Calculated properties

With DFT-PBEsol, we obtain for a (10$\bar{1}$0) slab of Zr$_{3}$CN$_{2}$ (P$\bar{3}$m1, No. 164) (11.3 Å thick) a WF of 3.6 eV.

Calculations on a 2D sheet of TiCrS$_{4}$ (P2/m, No. 10) (2-layer-thick film) with HSEsol (remark: doubtful: this k-mesh is coarse for a metal) yield a WF of 6.6 eV.